V_OH defect (one H inside an O vacancy) in a-In-Ga-Zn-O with In:Ga:Zn = 2:3:1, charge 0, with H bonded to Ga at 1.82 Å, In at 1.87 Å, and 2.50 Å from the nearest O | r²SCAN (remark: a learned potential made the glass) | net atomic charge of H from Bader analysis: -0.45 e
interstitial H in amorphous Ga-Zn oxide (Ga:Zn = 1:5), charge 0, with H bonded to Zn at 1.59 Å, Zn at 1.72 Å, and 2.45 Å from the nearest O | r²SCAN (remark: a learned potential made the glass) | net atomic charge of H from Bader analysis: -0.30 e
additional H atom in a-WSi2, in one cell, at the highest saddle of the easiest endless path, with nearby atoms W 1.82, W 1.85, Si 2.01, Si 2.05 Å away | r²SCAN (remark: a learned potential made the glass) | AIM charge of H: -0.42 e | approximate partial volume of H: 3.3 Å^3 | Δr_max over all host atoms (found for Si): 0.21 Å
TaB2 [P6/mmm, no. 191], one H atom captured by the B monovacancy, H next to 3 Ta and 4 B | r²SCAN (remark: the real crystal is probably full of vacancies, unlike this ideal one) | partial charge on hydrogen from Bader analysis: -0.40 e | Bader atomic volume of hydrogen: 3.4 Å^3